{"formula": "Ag₂GeS₃(100) surface", "sg": "No. 36", "case": "film 17.5 angstroms in thickness", "xc": "PBEsol+D3(BJ)", "ionization energy [eV]": 5.61}
{"formula": "W2S3Se", "sg": "C2/m", "case": "sheet, 2 layers", "xc": "r2SCAN+D3(BJ)-ATM", "ionization energy [eV]": 5.69}